DFT results

At the r2SCAN level, Sc3AgS(111) surface (#62) shows a surface energy of 1.24 J/m2. According to HSE06, stannite Cu2ZnGeS4 (#121) has a lattice thermal conductivity in its best direction at 300 K by the Boltzmann equation in HSE06 of 8.34 W/(m K) and a rise in the lattice thermal conductivity in HSE06 at 300 K with one isotope of each element of 1.03 %. At the HSE06 level, NaAlO2 (Pna21) shows a theoretical least direct gap of 5.76 eV. According to r2SCAN, the (01-12) surface of Sr2Au6Ge3 (R-3c) has a work function of 4.34 eV.